DFT results

At the r²SCAN level, diffusion of the Al self-interstitial along the Σ3 (112)[1-10] symmetric tilt grain boundary in CsCl-type RhAl (remark: not checked against measurements) shows a segregation energy referenced to the identical defect in bulk RhAl (negative values favor segregation) of -2.78 eV.